DFT results

According to MACE-MPA-0 (machine-learned potential), ZnAl2Se2Te2 in C2, no. 5 has a B_0 of 38 GPa. According to DFT (PBE), Ge2SbGaTe5 in P3m1 (remark: doubtful: it includes the strain energy of another functional's geometry) has a formation enthalpy of -0.1 eV/atom. According to r2SCAN meta-GGA, a neutral N vacancy (V_N) (next to 4 Al and 2 Sc) in ordered Sc0.25Al0.75N in Pm-3m, no. 221 (cell size N_atoms = 32) has a mean outward NN displacement Δr around the defect of 0.011 Å and a maximum host-atom displacement Δr_max of 0.194 Å. At the DFT (PBE) level, a thin film exposing the (110) face of CoTi (~8 Å thick, outermost Ti replaced by Al) shows a mean nearest-neighbour (NN) spacing of 2.473 Å, a distance between the outermost atomic planes of 6.181 Å and a substituent–host NN distance in the slab of 2.575 Å.